Computed values

When aqueous [Ti(C6H5O7)(OH)3]²⁻ (distorted octahedral, singlet, ligand bound by 1 alcohol O and 2 carboxyl O, protonated at carboxyl O; ligand, in any protonation state: citrate) is calculated with ωB97M-V/SMD//B3LYP-D4 with no outer waters, the E(HOMO) is -9.484 eV, the E(LUMO) (may correspond to a diffuse state) is 0.827 eV, the ΔG_solv (implicit solvent) is -745.1 kJ mol⁻¹ and the molecular dipole moment referenced to the center of mass is 6.92 D.

When the P–vacancy complex (P_C–v_Si) in 4H-silicon carbide (on the hexagonal site of C and the quasi-cubic site of Si, magnetic moment 1 μB at charge -2 and 0 μB at charge -3, metastable configuration at charge -3) is calculated with r²SCAN (remark: the same atoms are lower as another defect; such barriers missed their lab check, and real ones can be far lower), the height of the crossing point above the initial-state minimum in the configuration coordinate diagram, electron capture at q = -2 is 0.03 eV and the Marcus barrier height for electron trapping at the defect with charge -2 is 0.03 eV.

We ran HSE on B on Si's site next to N on O's site in α-quartz SiO2 (P3221) (charge -1, spin 1/2, about C1 symmetry, nucleus: O with 2 Si at 1.60 to 1.63 Å, 2.73 Å from the atom with the most spin, the lower in isotropic coupling's size of 2 such) and found that its principal component of A(¹⁷O) with the smallest absolute value is -2.51 MHz, its ¹⁷O principal hyperfine coupling constant (middle by magnitude) is -2.98 MHz, its principal component of A(¹⁷O) with the largest absolute value is -5.98 MHz and its core correction A1c to the ¹⁷O Fermi-contact hyperfine coupling is 0.52 MHz.

When Hf0.5Zr0.5O2, polar orthorhombic phase (Pca21) ((001) film, εxx = εyy = +1%, single SQS cell (Hf16Zr16O64)) is calculated with r²SCAN+rVV10, the average Bader charge of Hf is 2.73 e, the average Bader charge of Zr is 2.69 e and the average Bader charge of O is -1.36 e.

We ran r²SCAN on an O atom (bonded to 2 Ga and 1 Zn; 3.45 Å from the defect) at an O vacancy (charge +2; the missing O was bonded to 2 Ga and 1 Zn; nearest metals Ga at 1.8 Å, Ga at 2.0 Å, Zn at 2.3 Å, Zn at 3.0 Å and Zn at 3.7 Å) in amorphous InGaZnO4 of low density (5.24 g/cm³) (remark: not checked against measurements; a learned potential made the glass; includes a lasting rearrangement of the glass; without the cell's charged background, about 0.2 eV higher per unit of positive charge; with the core hole its sign may differ) and found that its O 1s binding energy shift without final-state effects, relative to the O average in the defect-free film is -0.07 eV and its initial-state ΔBE(O 1s) vs. the same atom without the defect is -0.06 eV.

When the Sn–Si complex (Sn_Si–Si_i) in silicon (total magnetic moment 0 μB for q = +2 and 1 μB for q = +1) is calculated with r²SCAN (remark: one charge is never the lowest (negative U); from an extrapolated curve; such barriers missed their lab check, and real ones can be far lower), the height of the crossing point above the initial-state minimum in the configuration coordinate diagram, electron capture at q = +2 is 0.04 eV, the Marcus barrier height for electron trapping at the defect with charge +2 is 0.01 eV and the Marcus barrier for hole capture in charge state +1 is 0.06 eV.

We ran r²SCAN ΔSCF on r²SCAN+rVV10 geometries on an N atom (bonded to 2 C and Si) of intact adsorbed SiH3(NiPr2) on half-monolayer (2×1) phase of O in triply coordinated sites on Mo(110) (0.89 nm⁻² coverage) (remark: not checked against measurements; at best metastable, as a reacted form is lower; the hole is probably overscreened in this small cell) and found that its ΔBE(N 1s) vs. N bonded to 2 C and Si in SiH3(NiPr2)(g) (adsorbate-free surface work function added) is -0.29 eV and its final-state (screening) part of the N 1s shift (relative to N bonded to 2 C and Si in gaseous SiH3(NiPr2), after adding the adsorbate-free surface's work function) is -1.71 eV.

When the removal of one surface atom as H2O(g) on hydroxylated monoclinic HfO2(-111), with 2.3 terminal OH and 2.3 bridging OH per nm², after adsorbing 0.8 HF per nm² (1.31 nm² cell) is calculated with RPBE//r²SCAN+rVV10 (remark: not checked against measurements; an upper bound), the ΔE_removal at the most favorable site found, with any ligands drawn from the surface is 0.80 eV.

We ran rev-vdW-DF2 on O3 adsorbed on Pt(111) and found that its nearest-neighbour O_ads–Pt_surf distance is 2.02 Å and its d_max(O-O) within the adsorbate is 1.41 Å.

When a Co-for-Al substitution in ordered In0.75Al0.25As (No. 215) (alloy with ordered site occupancies) is calculated with r²SCAN+rVV10, the nearest-neighbor Co-As distance (charge state -1) is 2.41 Å and the displacement of Co from the lattice site in charge state -1 is 0.00 Å.

When a free pair of neutral antimony and xenon atoms (lowest-energy electronic solution found, classical scattering integral over the repulsive part of the pair potential, energy as ECM) is calculated with scalar-relativistic MP2 (remark: not checked against measurements), the momentum-transfer cross section at 100 eV is 6.20 Å² and the momentum-transfer cross section at 300 eV is 3.86 Å².

We ran r²SCAN on Zn at the coincidence interface of Ru(0001) with Si-terminated 3C-SiC(111) (substituting on the most open Ru site, one solute atom per 0.76 nm², matched at 4:3 surface cells, rotated by 30°, SiC strained by 1.4% and 1.4%) (remark: not checked against measurements; an idealized interface, with no sites tried inside the SiC) and found that its ΔE_seg (bulk Ru substitutional reference, negative = exothermic segregation) is -0.73 eV.

When hydroxylated α-Al2O3(0001) (15.3 bridging OH per nm²) with adsorbed NH (associative (non-dissociative) adsorption at 0.73 nm⁻²) is calculated with r²SCAN+rVV10 (remark: at best metastable, as a reacted form is lower in r2SCAN+rVV10), the shortest interfacial N-O bond, adsorbate N to substrate O is 1.53 Å, the shortest donor-H-to-acceptor distance in O-H···N hydrogen bonds from the surface is 1.72 Å and the largest N-H bond length change upon adsorption is -0.018 Å.

We ran r²SCAN+rVV10//rev-vdW-DF2 on the reaction AlBr* → Al* + Br* on Al-terminated γ-TiAl(110) (remark: this method puts whole depositions too far uphill; the slab's lower magnetic state isn't used) and found that its ΔE of reaction with adsorbates at infinite separation is 0.95 eV.

We ran r²SCAN with HSE06 band edges on As on N's site in InAl7N8 (Cm) (an ordered alloy, on the 2a site with 4 Al neighbours at a mean 1.94 Å) (remark: the host's gap may be too narrow) and found that its E(+/2+) - E_VBM is 0.57 eV, its E_CBM - E(+/2+) is 3.96 eV, its E(0/+) - E_VBM is 1.26 eV and its E_CBM - E(0/+) is 3.27 eV.

When monoclinic P21/c ZrO2 co-doped with Y (6.25%) and Ta (6.25%) on the cation sublattice (zero stress, one Zr28Y2Ta2O64 special quasirandom structure (SQS)) is calculated with r²SCAN+rVV10, the effective coordination number of yttrium is 6.8, the average length of bonds to Y is 2.253 Å, the effective coordination number of zirconium is 6.7, the average length of bonds to Zr is 2.142 Å, the effective coordination number of tantalum is 6.6 and the average length of bonds to Ta is 2.046 Å.

When substitutional F at the O site in a-InGaZnO with In:Ga:Zn = 2:3:1 (first shell of the O site before the defect is introduced: Ga at 1.83 Å, In at 2.01 and 2.33 Å) is calculated with r²SCAN (remark: a learned potential made the glass; not checked against measurements; one site in one model), the O vacancy filling energy relative to ½F2 (q = 0 empty, q = +1 filled, EF at the CBM, negative if exothermic) is -3.66 eV and the O vacancy filling energy relative to ½F2 (q = +2 empty, q = +1 filled, EF at the CBM, negative if exothermic) is -5.12 eV.

When the cleavage of the Ge–Si bond by aqueous F⁻ in the GeH(SiH3)(OH)-SiH3 cluster model of SiGe (1 M etchant, +3 explicit H2O, direct reaction, no adduct formed) is calculated with ωB97M-V/SMD//B3LYP-D4 (remark: this method missed its lab check; ωB97M-V's barriers for Ge and SiGe are far above those from measured etch rates), the gas-phase ΔEel part of the activation Gibbs energy at 25 °C is 12.9 kJ mol⁻¹, the continuum solvation contribution to ΔG‡ at 25 °C is 74.9 kJ mol⁻¹, the ΔZPVE term in ΔG‡ (25 °C) is -6.4 kJ mol⁻¹, the thermal enthalpy part of the Gibbs energy barrier at 25 °C is -1.4 kJ mol⁻¹ and the −TΔS‡ at 25 °C is 56.7 kJ mol⁻¹.

We ran GGA-PBEsol on Ag vacancy diffusion in elemental silver (path: a nearest-neighbour hop) (remark: this method missed its lab check) and found that its migration energy Em at ΔV/V0 = -1.5% (hydrostatic) is 0.751 eV, its migration energy Em at ΔV/V0 = +1.5% (hydrostatic) is 0.689 eV, its migration energy at -2% biaxial strain in the (111) plane for the most favorable orientation is 0.757 eV, its migration energy at +2% biaxial strain in the (111) plane for the most favorable orientation is 0.645 eV, its migration energy at -1% strain under uniaxial stress along [100], most favorable orientation is 0.695 eV and its migration energy at +1% strain under uniaxial stress along [100], most favorable orientation is 0.664 eV.

We ran B2GP-PLYP-D3(BJ)//ωB97X-D3(BJ) on the gas-phase dissociative electron attachment e⁻ + IrMe(CO) → Ir(CO) + CH3⁻ (remark: not checked against measurements) and found that its 0 K thermochemical threshold energy is 2.47 eV.

We ran B2GP-PLYP-D3(BJ)//ωB97X-D3(BJ) on gaseous SiHClI2 (name: chlorodiiodosilane) and found that its VIE is 9.56 eV.

We ran ωB97M-V//r²SCAN+rVV10 on the reaction MoO2Cl* + H2 → MoHOCl(OH)* on amorphous TiO2 with 4.1 OH per nm², carrying the product of O-H* + MoO2Cl2 → O-MoO2Cl* + HCl (1.46 nm² cell) (remark: not checked against measurements; one patch of a glass that a learned potential made; the precursor's own reaction is doubtful) and found that its activation barrier relative to the adsorbed state is 1.73 eV, its transition-state energy relative to the separated reactants is 1.67 eV and its energy of the adsorbed products relative to the separated reactants is -0.14 eV.

When the NbCl4⁺ + Cl + 2e⁻ channel in electron ionization of gaseous NbCl5 is calculated with CCSD(T)//ωB97X-D3(BJ) (remark: not checked against measurements), the 0 K thermochemical threshold energy is 10.62 eV.

We ran ωB97M-V//ωB97X-D3(BJ) on the gas-phase dissociation IrCp(CO)(N2)⁻ (in loosely held pieces) → IrCp(N2)⁻ + CO (remark: not checked against measurements) and found that its energy of dissociation at 0 K is 1.84 eV.

When lanthanum- and yttrium-doped Pca2_1 Hf0.5Zr0.5O2 with the two dopants on 3.12% and 3.12% of the cation sites respectively and 1.56% of the O sites vacant for charge compensation (0 GPa, Hf15Zr15LaYO63 quasirandom supercell, single configuration, single domain, 1-axis on the long axis, 3-axis on the polarization vector as defined from cubic fluorite) is calculated with r²SCAN (remark: not checked against measurements), the piezoelectric stress constant e33 is -1.41 C/m², the piezoelectric stress constant e31 is -1.66 C/m², the piezoelectric stress constant e32 is -1.72 C/m², the piezoelectric stress constant e15 is -0.27 C/m² and the piezoelectric stress constant e24 is 0.62 C/m².

We ran GGA-PBEsol on the hop of a host Si atom into an adjacent Si vacancy in yttrium monosilicide (No. 63) (migration path of 2.5 Å, initial-to-final site vector (0, -0.15, -0.5) in crystal coordinates) (remark: not checked against measurements; not relaxed in its magnetic state) and found that its forward hop barrier is 0.81 eV.

When the reaction ring-C6* → chain-C6* on Si-terminated MnP-type RhSi(011) (axes b < a < c) (chain-C6: a chain of bare carbon atoms, ring-C6: a ring of bare carbon atoms) is calculated with rev-vdW-DF2, the C···C distance in the TS, breaking bond is 2.03 Å, the abs(ν_imag) at the TS, rigid slab is 416 cm⁻¹, the q_Bader(ads) at the TS is -2.46 e and the zero-point vibrational energy correction to the forward reaction barrier is -0.06 eV.

When a Ga atom (bonded to 5 O; to 4 O without the defect; 3.88 Å from the defect) at an O vacancy (charge +2; the missing O was bonded to 3 Ga; nearest metals Ga at 2.1 Å, Ga at 2.4 Å, Ga at 3.0 Å, Ga at 3.2 Å and Ga at 3.5 Å) in amorphous form of Ga2O3 is calculated with r²SCAN (remark: such values missed their lab check; a learned potential made the glass; the structure isn't a minimum in HSE06; includes a lasting rearrangement of the glass), the nuclear quadrupole coupling constant C_Q of ⁷¹Ga is 16.8 MHz and the EFG asymmetry parameter η is 0.26.

When a single iodine atom substituted into the titanium lattice 2.2 Å beneath the (0001) face is calculated with rev-vdW-DF2 (remark: this method missed its lab check on pure metals; magnetic, but relaxed without spin; reference state: magnetic, but relaxed without spin), the seg. energy (ref. like site at depth 4.5 Å, negative favors this site) is 0.63 eV.

We ran CCSD(T)//PBE0-D3(BJ) on the gas-phase reaction [In(NMe2)]2 → 2 In(NMe2) (remark: not checked against measurements) and found that its ΔH_diss(298 K) is 120.2 kJ mol⁻¹.

When the reaction Si-CH3 + H2 → Si-H + CH4 of one molecule with one Si-CH3 bond in organosilicate glass (SiCOH) with one methyl group to three Si (modelled as Si30C10O55H30) (at one 1.83 Å bond picked as typical, with the attacked Si bonded to 3 O and 1 C, and the leaving C to 3 H and 1 Si at angles of 110°, 111° and 112° to the bond) is calculated with r²SCAN+rVV10 (remark: this method missed its lab check on reaction energies; the glass is a bond-switching model), the reaction free energy ΔG (T = 25 °C, p = 1 bar for each gas, byproduct desorbed into the gas) is 0.06 eV, the reaction free energy ΔG (T = 400 °C, p = 1 bar for each gas, byproduct desorbed into the gas) is 0.04 eV and the reaction free energy ΔG (T = 900 °C, p = 1 bar for each gas, byproduct desorbed into the gas) is 0.06 eV.

When an As-for-O substitution in zinc(II) oxide (most stable configuration of each charge state) is calculated with HSE (remark: not checked against measurements), the CTL (0/-1) referenced to the valence band edge, cell volume changed hydrostatically by -1.5% is 1.999 eV, the CTL (0/-1) referenced to the valence band edge, cell volume changed hydrostatically by +1.5% is 2.006 eV, the thermodynamic transition level ε(0/-1) relative to the valence band maximum under -2% biaxial strain in the (001) plane is 2.048 eV, the thermodynamic transition level ε(0/-1) relative to the valence band maximum under +2% biaxial strain in the (001) plane is 2.089 eV, the defect level E(0/-1) − Ev in the most stable orientation, uniaxially stressed along [100] to -1% strain is 2.022 eV and the defect level E(0/-1) − Ev in the most stable orientation, uniaxially stressed along [100] to +1% strain is 2.005 eV.